Simulation summary

Within r2SCAN+rVV10, interstitial Si (Si_i) in rhombohedral germanium monotelluride (remark: the guest may have taken a host atom's site; this charge state isn't settled) is found to have a nearest-neighbour Si–Ge distance, charge state +2 of 2.47 Å.
A Si-for-Se substitution (SiSe) in α-germanium monoselenide (Pnma, #62) was studied in HSE06, where its nearest-neighbour Si–Ge distance, charge state 0 equals 2.45 Å, its Si displacement from the ideal lattice site, charge state 0 equals 0.75 Å, its nearest-neighbour Si–Ge distance, charge state -2 equals 2.43 Å and its Si displacement from the ideal lattice site, charge state -2 equals 0.11 Å.
A Si-for-Se substitution (SiSe) in GeAsSe (Pnna, #52) was studied in HSE06, where its nearest-neighbour Si–Ge distance, charge state +2 equals 2.33 Å, its Si displacement from the ideal lattice site, charge state +2 equals 1.09 Å, its nearest-neighbour Si–Ge distance, charge state 0 equals 2.36 Å, its Si displacement from the ideal lattice site, charge state 0 equals 0.75 Å, its nearest-neighbour Si–Ge distance, charge state -2 equals 2.39 Å and its Si displacement from the ideal lattice site, charge state -2 equals 0.37 Å.